First-principles data

C3H14FInN2O6P2 (P-1) | r2SCAN+rVV10 | me* 1.80 m_e
Ba2Ca2P2Se (I4/mmm) | r2SCAN+rVV10 | me* 0.38 m_e
RbAgHfTe3 (P2_1/m) | r2SCAN+rVV10 | me* 0.61 m_e
Ca2YPaN4 (P2/m) | r²SCAN | me* 0.55 m_e